crystal & system & theory & remark & E°_red (vs. SHE) [V] \\
\hline
the aqueous half-reaction [Ru(C2H3N3)(H2O)5]³⁺ + e⁻ ⇌ [Ru(C2H3N3)(H2O)5]²⁺ & ligand, in any protonation state: 1,2,4-triazole & ωB97M-V/C-PCM//B3LYP-D4 with no outer waters and a literature proton hydration energy & the same calculation in ωB97M-V/SMD missed its lab check & 1.56 \\
aqueous half-reaction [Ru(NH3)3(H2O)3]³⁺ + e⁻ ⇌ [Ru(NH3)3(H2O)3]²⁺ & - & r2SCAN-D4/SMD//B3LYP-D4 with no outer waters and a literature proton hydration energy & the same calculation in ωB97M-V/SMD missed its lab check; the method's mean absolute error on like measurements is 0.26 V & 0.20 \\
aqueous half-reaction [Cu(C4H13N3)(H2O)2]²⁺ + e⁻ ⇌ [Cu(C4H13N3)(H2O)]⁺ + H2O & ligand, in any protonation state: diethylenetriamine & LC-ωPBE-D3(BJ)/SMD//B3LYP-D4 with no outer waters and a literature proton hydration energy & the same calculation in ωB97M-V/SMD missed its lab check; the method's mean absolute error on like measurements is 0.44 V & -0.09 \\
aqueous half-reaction [MoO(OH)3(H2O)] + H2O + e⁻ ⇌ [Mo(OH)5(H2O)]⁻ & - & PBE0-D3(BJ)/SMD//B3LYP-D4 with 12 explicit outer waters & the method's mean absolute error on like measurements is 0.19 V & -0.78 \\
aqueous half-reaction [Ir(OH)5(H2O)]⁻ + H⁺ + e⁻ ⇌ [Ir(OH)4(H2O)2]⁻ & - & r2SCAN-D4/SMD//B3LYP-D4 with no outer waters & the same calculation in ωB97M-V/SMD missed its lab check; the method's mean absolute error on like measurements is 0.26 V & -0.18 \\
aqueous [Au(OH)2(H2O)2]⁺/[Au(OH)2]⁻ redox couple (2 e⁻, 2 H2O released on reduction) & - & ωB97M-V/SMD//B3LYP-D4 with 12 explicit outer waters plus a DLPNO-CCSD(T) correction found without them & the method's mean absolute error on like measurements is 0.09 V & 0.92 \\
aqueous half-reaction [TiO(H2O)5]²⁺ + H⁺ + e⁻ ⇌ [Ti(OH)(H2O)5]²⁺ & - & r2SCAN-D4/SMD//B3LYP-D4 with 12 explicit outer waters & the method's mean absolute error on like measurements is 0.30 V & -0.30 \\
aqueous half-reaction [MoF(OH)3(H2O)2] + H⁺ + e⁻ ⇌ [MoF(OH)2(H2O)3] & - & LC-ωPBE-D3(BJ)/SMD//B3LYP-D4 with no outer waters & the same calculation in ωB97M-V/SMD missed its lab check; the method's mean absolute error on like measurements is 0.44 V & -0.21 \\